Task: estimate the r²SCAN result for AuGa (110) (Pnma) (7.8 Å film).
Answer: surface energy σ 0.84 J m⁻²

Q: What does HSE give for Se substituting for Te in Zn4S3Te (Amm2) (1 in 4) (remark: doubtful: it includes the strain energy of another functional's geometry)?
A: The ΔE_sub is -0.93 eV.

Task: estimate the GGA-PBEsol result for Hf₂ZrCrN₄ (Pmmm).
Answer: longitudinal wave velocity of the polycrystalline aggregate 6.685 km s⁻¹, aggregate shear-wave velocity VS 3.841 km s⁻¹ and Debye temperature ΘD from the average sound velocity 572.8 K

Q: What does SevenNet-0 (machine-learned potential) give for substitutional Ga on the Si site (Ga_Si) in Hf₃Si₂ (P4/mbm) (1 in 12)?
A: The ΔE_sub is 0.91 eV.

Q: What does DFT-LDA give for KClF₂ (11-20) (R-3m) (13.0 Å film)?
A: The E_vac − E_VBM is 6.47 eV.

Q: What does PET-OMat-S (machine-learned potential) give for Pd₃PtZnCd (I4/mmm)?
A: The mean atomic volume is 15.8 Å³/atom.

Q: What does DFT-LDA give for the (10-10) surface of Zr6Al2P (P-62m) (13.0 Å film)?
A: The mean density of states in a window of roughly ±0.2 eV centred on EF is 1.021 states/eV per atom.

Task: estimate the HSE result for a 2D sheet of Cu₂SnCl₆.
Answer: E_vac − E_VBM 6.98 eV

Q: What does HISS give for substitutional vanadium on the Pd site in MoSi2-type Ti₂Pd (1 in 9)?
A: The mean density of states in a window of roughly ±0.4 eV centred on EF is 0.487 states/eV per atom, the electron spin polarization in an energy window around EF is 1.26 %, the total magnetization of the cell is 3.398 Bohr magnetons and the largest on-site spin moment is 2.627 Bohr magnetons.

Q: What does DFT-LDA give for AgGa₂S₃I (Cm)?
A: The computed largest gap near EF is 0.714 eV and the computed occupied-unoccupied gap is 0.714 eV.

Task: estimate the PET-OMat-S (machine-learned potential) result for substitutional Au on the Ag site (Au_Ag) (site 3 of 7) in Ag₇Al₃ (Pm) (1 in 28).
Answer: ΔE_sub -0.30 eV

Q: What does HSE12s give for AlBN₂ (100) (P-4m2) (9.8 Å film)?
A: The computed bandgap energy is 3.66 eV.

Q: What does mBJ give for substitutional Ni on the Li site (Ni_Li) (site 2 of 2) in Li₃AlGa₂O₆ (C2/m) (1 in 12)?
A: The total magnetization of the cell is 1 Bohr magnetons and the largest on-site spin moment is 0.990 Bohr magnetons.

Task: estimate the HSE result for a neutral La vacancy (next to 2 Ge and 4 Se) in La5GeSe4 (I4/m) (30-atom cell).
Answer: mean density of states in a window of roughly ±0.4 eV centred on EF 0.338 states/eV per atom

Q: What does HSE give for Ta substituting for Zn in wurtzite ZnTe (P63mc) (1 in 18) (remark: doubtful: it includes the strain energy of another functional's geometry)?
A: The ΔE_sub is 3.63 eV.

Q: What does r²SCAN give for a neutral Al vacancy (site 2 of 2) in Y9Al3N2 (P-3m1) (28-atom cell)?
A: The average displacement of first-nearest-neighbor atoms away from the defect site is 0.031 angstrom and the largest displacement of a host atom is 0.791 angstrom.